DFT results

Task: estimate the HSE06 result for V_N near the SiO2/GaN(1-100) interface (6.2 Å into the GaN from interface 1, site bonded to 4 Ga) (remark: one site in one model; this method missed its lab check).
Answer: defect level above the GaN VBM for a change of charge from +1 to 0 with atoms frozen in the initial-state geometry 3.57 eV, Franck-Condon relaxation energy in charge state 0 after the vertical transition from +1 0.64 eV, defect level above the GaN VBM for a change of charge from 0 to +1 with atoms frozen in the initial-state geometry 2.16 eV, Franck-Condon relaxation energy in charge state +1 after the vertical transition from 0 0.77 eV and configuration coordinate displacement ΔQ for the +1/0 transition 3.2 amu^½ Å

Q: What does HSE06 give for an N vacancy near the interface of Al2SiO5 on GaN(0001) (3.5 Å into the GaN from interface 2, the N face, (000-1), of GaN against Al2SiO5, at a site bonded to 4 Ga) (remark: one site in one model; one charge is only metastable; this method missed its lab check; includes rebonding)?
A: The defect level above the GaN VBM for a change of charge from 0 to +1 with atoms frozen in the initial-state geometry is 2.26 eV, the Franck-Condon relaxation energy in charge state +1 after the vertical transition from 0 is 1.14 eV and the configuration coordinate displacement ΔQ for the +1/0 transition is 12.7 amu^½ Å.

Q: What does HSE06 give for V_Al near the interface of coherently strained Al0.5Ga0.5N on GaN(0001) (4.1 Å deep on the Al0.5Ga0.5N side of interface 1 with Ga-polar (0001) GaN, 4 N neighbours) (remark: one site in one model; a metastable level; the defect moves or rebonds away from this site; a broken-symmetry spin state; this method missed its lab check; includes rebonding)?
A: The defect level above the GaN VBM for a change of charge from +2 to +1 with atoms frozen in the initial-state geometry is 2.79 eV, the Franck-Condon relaxation energy in charge state +1 after the vertical transition from +2 is 2.00 eV and the configuration coordinate displacement ΔQ for the +2/+1 transition is 10.9 amu^½ Å.

Q: What does HSE06 give for Ga replacing Al near the interface between an Al2O3 overlayer and GaN(0001) (N-face (000-1) GaN/a-Al2O3 interface 2, site 4.9 Å into the Al2O3, bonded to 5 O) (remark: one site in one model; one charge is only metastable; includes a wider rearrangement of the stack; this method missed its lab check; includes rebonding)?
A: The defect level above the GaN VBM for a change of charge from -1 to 0 with atoms frozen in the initial-state geometry is 1.62 eV, the Franck-Condon relaxation energy in charge state 0 after the vertical transition from -1 is 3.62 eV and the configuration coordinate displacement ΔQ for the 0/-1 transition is 20.7 amu^½ Å.

Task: estimate the HSE06 result for V_N near the HfO2/GaN(0001) interface (3.5 Å into GaN from interface 2, N-face GaN (000-1) / HfO2, 4-fold Ga coordination) (remark: one site in one model; a metastable level; this method missed its lab check).
Answer: defect level above the GaN VBM for a change of charge from 0 to -1 with atoms frozen in the initial-state geometry 3.86 eV, Franck-Condon relaxation energy in charge state -1 after the vertical transition from 0 0.82 eV, defect level above the GaN VBM for a change of charge from -1 to 0 with atoms frozen in the initial-state geometry 2.17 eV, Franck-Condon relaxation energy in charge state 0 after the vertical transition from -1 0.87 eV and configuration coordinate displacement ΔQ for the 0/-1 transition 4.9 amu^½ Å